Na2CeI6 (#148) was studied in DFT-HSE06, where its calculated direct band gap equals 2.05 eV. NaLi2AlH6 (P1) was studied in DFT-r2SCAN, where its ΔH$_f$ equals -0.3 eV atom⁻¹.